Computed values

| Formula | Symmetry | Theory | Result |
|---|---|---|---|
| YTh7C (yttrium thorium carbide) | R3m, #160 | r²SCAN | net spin moment 0.00 μB per atom |
| AsPPd | C2, #5 | r2SCAN+rVV10 | volume 18.1 Å^3/atom |
| ordered Cs0.5Li0.5N3 | I-42d, #122 | r²SCAN | net spin moment 0.00 μB per atom |
| AsIMgSe2 | C2/m, #12 | HSE | theoretical minimum direct energy gap 1.44 eV |